First-principles data

| formula | space group | method | remark | result |
|---|---|---|---|---|
| MgCu2Ga4 | C2/m | DFT-r2SCAN | elastically unstable | C44 -2.9 GPa; C55 25.3 GPa; C66 14.7 GPa; C15 -13.2 GPa; C25 8.6 GPa; C35 -13.6 GPa |
| CaLaMg2Ge2 | P-3m1 | DFT-r2SCAN | - | C11 123 GPa; C12 31.5 GPa; C13 36.3 GPa; C33 54.8 GPa; C44 52.8 GPa; C14 -7.8 GPa |
| Ca₂CrTa₂O₈ | P1̄, triclinic | r²SCAN+U | - | C11 247 GPa; C12 107 GPa; C13 70.1 GPa; C22 146 GPa; C23 60.1 GPa; C33 133 GPa |
| SmCuGa₃ | I4mm, tetragonal | DFT-r2SCAN | - | C11 150 GPa; C12 46.1 GPa; C13 78.5 GPa; C33 138 GPa; C44 57.8 GPa; C66 58.0 GPa |
| Au3GeP7 | P21/m | DFT-r2SCAN | - | C11 178 GPa; C12 68.1 GPa; C13 50.2 GPa; C22 166 GPa; C23 46.6 GPa; C33 199 GPa |
| Hf₂Mn₃Si | C2/m, monoclinic | DFT-r2SCAN | - | C11 228 GPa; C12 44.4 GPa; C13 42.5 GPa; C22 276 GPa; C23 22.3 GPa; C33 275 GPa |
| open-framework Si (Si24) | Cmcm | DFT-r2SCAN | - | C11 185 GPa; C12 51.1 GPa; C13 34.0 GPa; C22 154 GPa; C23 62.6 GPa; C33 188 GPa |
| Zr₂TiRh₂In₃ | Amm2, orthorhombic | DFT-r2SCAN | - | C11 169 GPa; C12 93.5 GPa; C13 88.7 GPa; C22 211 GPa; C23 97.2 GPa; C33 222 GPa |
| Y₅CS₅ | C2/m, monoclinic | DFT-r2SCAN | - | C46 2.2 GPa |
| LiSrSb | Pnma, orthorhombic | r²SCAN+rVV10 | - | C11 72.9 GPa; C12 18.0 GPa; C13 19.1 GPa; C22 83.3 GPa; C23 25.6 GPa; C33 56.7 GPa |
| YRhGa₂ | Cmcm, orthorhombic | DFT-r2SCAN | - | C44 52.7 GPa; C55 74.5 GPa; C66 4.2 GPa |
| Ca₂CoPtO₆ | P1̄, triclinic | r²SCAN+U | - | C45 8.5 GPa; C46 7.8 GPa; C56 -2.4 GPa |
| LaAgZn₂Al | Imm2, orthorhombic | DFT-r2SCAN | - | C44 35.4 GPa; C55 33.8 GPa; C66 27.0 GPa |
| MgW4O12 | P1 | r²SCAN+U | - | C24 -8.5 GPa; C25 -1.8 GPa; C26 -1.7 GPa; C34 18.6 GPa; C35 -4.2 GPa; C36 -2.0 GPa |
| TlHP₂O₇ | P2₁/c, monoclinic | DFT-r2SCAN | - | C46 -2.8 GPa |
| Hf₈C₃N₂ | C2/m, monoclinic | DFT-r2SCAN | - | C11 368 GPa; C12 96.0 GPa; C13 94.5 GPa; C22 369 GPa; C23 94.0 GPa; C33 343 GPa |